Simulation summary

Formula; System; Method; Zero-point energy [eV]; Lowest vibrational frequency in the harmonic approximation [1/cm]; Largest harmonic wavenumber [1/cm]
gaseous GeH2Me⁺; singlet, cation of: dihydrido(methyl)germanium; ωB97X-D3(BJ); 1.387; 10; 3197